Computed values

intermetallic Hf3Zr3CoBi2 (space group P-62m), (0001) biaxial strain, ε = +0.5%; r²SCAN; density of states within about 0.2 eV of the Fermi level: 0.649 states/eV per atom; energy relative to the unstrained cell: 0.594 meV/atom; mean in-plane stress, positive in tension: 1.056 GPa